- TaNb3N4O4 (P1): PET-OMat-S (machine-learned potential) ΔH_mix relative to TaNO (P21/c) and NbNO (P21/c) 0.474 meV atom⁻¹